Computed values

* TiSiC2 in P6_3mc, hexagonal: DFT (PBEsol) hole effective mass (harmonic mean over directions) 0.735 m_0, Hill shear modulus 76.10 GPa, E_VRH 200.9 GPa, elastic tensor component C11 342.8 GPa, elastic tensor component C12 124.7 GPa
* BeCu2Cl4 in I-42m: GFN1-xTB (tight binding) (remark: doubtful) hole effective mass (harmonic mean over directions) 4.201 m_0
* Fe2RuOsP8 in C2/m, monoclinic: PBEsol+U hole effective mass (harmonic mean over directions) 0.341 m_0, mixing enthalpy with respect to P2/m RuFeP4 and P2/m OsFeP4 -0.667 meV atom⁻¹
* Li2Ga2SSe3 in C2: DFT (r2SCAN) hole effective mass (harmonic mean over directions) 0.528 m_0, Hill shear modulus 20.73 GPa, E_VRH 53.37 GPa, VRH Poisson's ratio 0.287, polycrystalline longitudinal sound velocity 4.216 km/s
* Ba2CdC3N6 in C2/m: DFT (r2SCAN) (remark: doubtful) hole effective mass (harmonic mean over directions) 1.184 m_0
* Sn3AsO4F3 in R3, rhombohedral: DFT-LDA hole effective mass (harmonic mean over directions) 1.508 m_0
* BeK2Cs2As2 in R-3m, rhombohedral: DFT (r2SCAN) hole effective mass (harmonic mean over directions) 1.619 m_0
* CsH2As in C2, monoclinic: DFT-LDA hole effective mass (harmonic mean over directions) 0.532 m_0, Hill shear modulus 12.18 GPa, E_VRH 30.13 GPa, VRH Poisson's ratio 0.237, polycrystalline longitudinal sound velocity 2.875 km/s
* Zn2PCl2 in C2/m, monoclinic: DFT (r2SCAN) hole effective mass (harmonic mean over directions) 0.686 m_0
* Li3PSe4 in P-43m, cubic: DFT-LDA hole effective mass (harmonic mean over directions) 1.543 m_0, Hill shear modulus 4.00 GPa, E_VRH 10.57 GPa, elastic tensor component C11 22.40 GPa, elastic tensor component C12 3.62 GPa
* ZnCa2O2Br2 in C2/m, monoclinic: DFT (r2SCAN) hole effective mass (harmonic mean over directions) 1.348 m_0
* PbSn3Cl4I4 in P1, triclinic: rVV10 (remark: doubtful: it relaxed to a cell whose proportions differ from the given one's by over 8%) hole effective mass (harmonic mean over directions) 1.342 m_0, Hill shear modulus 4.95 GPa, E_VRH 13.67 GPa, Γ-point frequency of the computational cell's topmost phonon branch 188.1 cm^-1, mixing enthalpy with respect to C2/m PbClI and C2/m SnClI 0.159 meV atom⁻¹, VRH Poisson's ratio 0.382
* CdBa2Se2F2 in P-4m2, tetragonal: DFT (PBEsol) hole effective mass (harmonic mean over directions) 0.764 m_0, Hill shear modulus 24.81 GPa, E_VRH 63.81 GPa, elastic tensor component C11 93.50 GPa, elastic tensor component C12 25.23 GPa
* SnIrSe in P2_1/c, monoclinic: SOGGA11 hole effective mass (harmonic mean over directions) 0.321 m_0
* GaNaH4 in F-43m, cubic: WC hole effective mass (harmonic mean over directions) 0.751 m_0
* Ga3AlP3Sb in R3m: DFT (r2SCAN) hole effective mass (harmonic mean over directions) 0.198 m_0